a Ga vacancy near the interface of pseudomorphic Al0.5Ga0.5N on GaN(0001), 3.6 Å into the GaN from interface 1, the Ga face, (0001), of GaN against Al0.5Ga0.5N, at a site bonded to 4 N by DFT (r2SCAN) (remark: one site in one model; the defect moves or rebonds away from this site; the same calculation in HSE06 missed its lab check) => E(+3/0) − E_V, with E_V of GaN 0.11 eV
alpha-quartz SiO2 [P3221], germanium substituting for silicon paired with magnesium substituting for silicon, charge -1, spin 1/2, about C1 symmetry, nucleus: Ge with 4 O at 1.73 to 1.74 Å, part of the defect, 1.74 Å from the atom with the most spin by PBEsol on HSE06 geometries (remark: HSE06, which gave the structure, may spread the hole too far; the isotropic part lacks core polarization) => a_iso(⁷³Ge) 14.0 MHz, uniaxial part (A∥ − A_iso)/2 of the Ge-73 hyperfine tensor -0.31 MHz